1. BaPb2SnTe4 in P2/m, #10: r²SCAN average nearest-neighbor distance at the 6-coordinate Ba site 3.408 Å
2. CoBa2I6 in C2/m, #12: r2SCAN+rVV10 average nearest-neighbor distance at the 6-coordinate Ba site 3.508 Å